Task: estimate the rev-vdW-DF2 result for Pt(MeCp)(CH3)2 adsorbed on Si-terminated PtSi(011) (axes b < a < c).
Answer: minimum bond length from adsorbed-species platinum to surface silicon 2.56 Å, shortest bond from adsorbate Pt to surface Pt 2.87 Å, minimum bond length from adsorbed-species carbon to surface silicon 1.93 Å, maximum Pt-C bond length within the adsorbate 2.17 Å and longest C–C bond in the adsorbed species 1.56 Å